First-principles data

Compound; Symmetry; Case; Functional; Result
MoHfSnS6; P3m1; at 2 GPa; rev-vdW-DF2; mean density of states in a window of roughly ±0.2 eV centred on E_F 0.209 states/eV per atom
CdPd2; C2/m; using the Pd2In cell parameters; r2SCAN+SOC; mean density of states in a window of roughly ±0.2 eV centred on E_F 0.375 states/eV per atom
orthorhombic tridymite (silicon(IV) oxide); C2221; -1% [100] uniaxial strain; WC; "elastic strain energy 0.188 meV atom⁻¹; stress along the uniaxial loading direction (positive for tension) -0.459 GPa"
Zn2HgTe3; Imm2; -; AM05; wavenumber of the lowest-lying optical phonon at the Brillouin zone centre (negative if imaginary) 31.00 cm-1